crystal; space group; functional; result; observed
BaIr2Ga2 intermetallic; I4/mmm; DFT (PBE); "density 10.50 g/cm³; atomization energy per atom 4.84 eV per atom; DOS at EF 0.30 per eV per atom"; -
D022 VNi3; I4/mmm; DFT (PBE); "density 8.39 g/cm³; ΔE vs. competing phases -48 meV atom⁻¹; atomization energy per atom 5.16 eV per atom; DOS at EF 0.63 per eV per atom"; -
lutetium indium selenide (Lu3InSe6); Fdd2; r2SCAN+rVV10; "density 6.98 g/cm³; ΔE vs. competing phases 32 meV atom⁻¹; atomization energy per atom 4.97 eV per atom"; -
orthorhombic Co2P; -; r2SCAN meta-GGA; "density 7.75 g/cm³; ΔE vs. competing phases 50 meV atom⁻¹; atomization energy per atom 4.69 eV per atom; DOS at EF 0.26 per eV per atom"; density 7.55 g/cm³ (X-ray)
Li2PtGa intermetallic; F-43m; r2SCAN+rVV10; "density 8.61 g/cm³; ΔE vs. competing phases -47 meV atom⁻¹; atomization energy per atom 3.76 eV per atom; DOS at EF 0.32 per eV per atom"; -
magnesium indium bromide (MgInBr3); Pnma; r2SCAN+rVV10; "density 4.47 g/cm³; ΔE vs. competing phases 4 meV atom⁻¹; atomization energy per atom 3.10 eV per atom"; -
KBi2CuS4; Cmc21; DFT (PBEsol); density 5.64 g/cm³; -
TiSnO3; R3m; r2SCAN meta-GGA; "density 5.64 g/cm³; ΔE vs. competing phases 113 meV atom⁻¹; atomization energy per atom 5.74 eV per atom"; -
LuCuGa3; P4/nmm; r2SCAN meta-GGA; "density 8.62 g/cm³; ΔE vs. competing phases 32 meV atom⁻¹; atomization energy per atom 3.76 eV per atom; DOS at EF 0.18 per eV per atom"; -
Np2Ni3As4; Pm; r2SCAN meta-GGA; "density 10.03 g/cm³; ΔE vs. competing phases -1 meV atom⁻¹; atomization energy per atom 4.59 eV per atom; DOS at EF 0.55 per eV per atom"; -
LiSrCuSe2; Pnma; r2SCAN+rVV10; "density 5.06 g/cm³; ΔE vs. competing phases 38 meV atom⁻¹; atomization energy per atom 4.01 eV per atom"; -
bismuth copper sulfide (Bi5Cu4S10); C2/m; r2SCAN meta-GGA; "density 6.42 g/cm³; ΔE vs. competing phases 7 meV atom⁻¹; atomization energy per atom 3.34 eV per atom; DOS at EF 0.38 per eV per atom"; density 6.39 g/cm³ (single crystal, X-ray density, X-ray diffraction)
Chevrel-phase TlMo6S8; -; r2SCAN meta-GGA; "density 5.82 g/cm³; ΔE vs. competing phases 35 meV atom⁻¹; atomization energy per atom 4.72 eV per atom; DOS at EF 0.61 per eV per atom"; -
Na2CdBr2F2; I4/mmm; rev-vdW-DF2; "density 3.90 g/cm³; ΔE vs. competing phases 143 meV atom⁻¹"; -
LaCuGa3 intermetallic; I4mm; r2SCAN meta-GGA; "density 7.18 g/cm³; ΔE vs. competing phases -31 meV atom⁻¹; atomization energy per atom 3.88 eV per atom; DOS at EF 0.33 per eV per atom"; -
promethium tin iodide (Pm2SnI2); R-3m; optB86b-vdW; "density 6.05 g/cm³; ΔE vs. competing phases -21 meV atom⁻¹; DOS at EF 0.23 per eV per atom"; -